DFT results

* gaseous Mo(O)Et, name: ethyloxomolybdenum: ωB97X-D3(BJ) Mo–O separation 1.674 Å, centre-to-ligand Mo–C distance 2.112 Å, θ(C–Mo–O) 127 degrees
* second intermediate in the aqueous cleavage of the Mo-O bond of MoO2(OH)-OMoO2OH (a cluster model of MoO3) by two HF, 3 further explicit waters, etchant at 1 mol/L, its parts already together, a path on which the metal first binds the new group; at this point: with the bond whole and a new group other than water on the metal: B3LYP-D4/C-PCM Mo(central)–O(leaving) bond length 1.983 Å
* second transition state in the aqueous cleavage of the Mo-O bond of MoO2(OH)-OMoO2OH (a cluster model of MoO3) by NH2OH (by its O), 3 further explicit waters, etchant at 1 mol/L, a path on which the metal first binds the new group; at this point: Mo-O breaks and H transfer: B3LYP-D4/C-PCM Mo(central)–O(leaving) bond length 3.074 Å, unsigned wavenumber of the imaginary mode 73 cm^-1
* the first transition state in the aqueous cleavage of the Mo-O bond of MoO2(OH)-OMoO2OH (a cluster model of MoO3) by Cl⁻, 3 further explicit waters, etchant at 1 mol/L, a path on which the metal first binds the new group; at this point: Mo-Cl forms: B3LYP-D4/C-PCM Mo(central)–O(leaving) bond length 1.875 Å, unsigned wavenumber of the imaginary mode 44 cm^-1, bond-forming Mo–Cl distance 3.337 Å, attack angle relative to the bond to the leaving group 73 degrees
* gas-phase reaction MoO2Cl2 + C6H5OH → MoO2(OC6H5)Cl + HCl, second reactant: a molecular model of a phenolic hydroxyl; surface modeled: an oxidised carbon mask, or a resist: ωB97X-D3(BJ) new Mo–O bond length in the first product 1.86 Å, MBO(Mo–O) for the new bond in the first product 0.89, Hirshfeld atomic charge of molybdenum in product 1 0.94 e, r_H–Cl (new bond in product 2) 1.28 Å, Mayer bond order between the newly bonded H and Cl atoms in the second product 0.99
* gas-phase reaction MoOCl3 + CH3OH → MoO(CH3O)Cl2 + HCl: ωB97X-D3(BJ) new Mo–O bond length in the first product 1.84 Å, MBO(Mo–O) for the new bond in the first product 1.02, Hirshfeld atomic charge of molybdenum in product 1 0.81 e, r_H–Cl (new bond in product 2) 1.28 Å, Mayer bond order between the newly bonded H and Cl atoms in the second product 0.99
* gaseous Mo(O)MeCl, name: chloro(methyl)oxomolybdenum: ωB97X-D3(BJ) Mo–O separation 1.649 Å, Mo–C separation 2.112 Å, Mo–Cl separation 2.286 Å, θ(C–Mo–Cl) 117 degrees, θ(C–Mo–O) 115 degrees, θ(Cl–Mo–O) 128 degrees
* gaseous Mo(OEt)⁺, quintet, cation of: ethoxomolybdenum: ωB97X-D3(BJ) Mo–O separation 1.796 Å
* gaseous Mo(O)HCl⁻, doublet, anion of: chlorohydridooxomolybdenum: ωB97X-D3(BJ) Mo–O separation 1.665 Å, Mo–H separation 1.760 Å, Mo–Cl separation 2.354 Å, θ(Cl–Mo–H) 123 degrees, θ(Cl–Mo–O) 125 degrees, θ(H–Mo–O) 111 degrees
* gaseous MoO⁺, quartet, cation of: molybdenum monoxide: ωB97X-D3(BJ) (remark: a ground state's spin is unsure) Mo–O separation 1.612 Å
* gaseous MoOI4: PBE0-D3(BJ) interatomic distance between the central molybdenum atom and the oxygen atom of the ligand 1.632 Å, shortest center-to-ligand Mo-I distance 2.630 Å, longest Mo-I bond length, centre to ligand 2.753 Å, q(Mo) of the central atom, IAO 0.99 e, Bader partial charge on the Mo centre 1.74 e
* gaseous MoOCl⁻, triplet, anion of: chlorooxomolybdenum: ωB97X-D3(BJ) (remark: a ground state's spin is unsure) Mo–O separation 1.687 Å, Mo–Cl separation 2.345 Å, θ(Cl–Mo–O) 136 degrees